Computed values

When Y2Ga2AlSb5 (R3m) is calculated with GGA-PBEsol, the ΔH$_{f}$ is -0.21 eV/atom.

We ran r²SCAN on La5LiS8 (I-4) (remark: without LO-TO splitting) and found that its top zone-centre optical mode is 289 cm-1.

When LaYAuZn (F$\bar{4}$3m) is calculated with r²SCAN, the electronic DOS in a window of about ±0.2 eV centered on the Fermi energy is 0.654 states/eV per atom and the Fermi velocity averaged over the Fermi surface is 4.896 10⁵ m/s.

When MgCdV$_{2}$O$_{7}$ (C2) is calculated with GGA-PBEsol, the G$_{VRH}$ is 29.38 GPa, the Young's modulus E in the Hill approximation is 79.88 GPa, the highest zone-center phonon frequency of the computed cell is 919.6 cm-1, the E$_{mix}$ (ref. Cd$_{2}$V$_{2}$O$_{7}$ and Mg$_{2}$V$_{2}$O$_{7}$, both C2/m) is 1.727 meV per atom, the Poisson's ratio ν$_{H}$ in the Hill approximation is 0.359 and the aggregate compressional wave velocity V$_{P}$ is 5.737 km/s.